Computed values

Calculations on the (001) surface of akermanite dicalcium magnesium disilicate with r2SCAN yield a surface energy σ of 1.09 J m⁻².

With r2SCAN, we obtain for the (112) surface of tetragonal Ag₆SiO₄(SO₄) (space group I4₁/amd) a surface energy σ of 0.57 J m⁻².

Calculations on the (10-10) surface of Zr₂GaC MAX phase with r2SCAN yield a surface energy σ of 1.72 J m⁻².

With r2SCAN, we obtain for the (111) surface of C15 CaIr2 (space group Fd-3m) a surface energy σ of 1.69 J m⁻².